Calculated properties

NH2 adsorbed on Mo(110) with a precoverage of 1.7 (CH3)3CN nm⁻², surface cell area 1.75 nm²; optB88-vdW//rev-vdW-DF2 (remark: the same calculation in rev-vdW-DF2 missed its lab check on clean surfaces; the clean surface's cell may differ in width); change in adsorption energy from the clean surface (positive if weaker) -0.01 eV